Simulation summary

Ag2Mg5Ba [#71], (100) facet, Ag2Mg5Ba-terminated, with Ag2Mg5Ba beneath by r2SCAN → mean tensile surface stress (τ11 + τ22)/2 0.4 N/m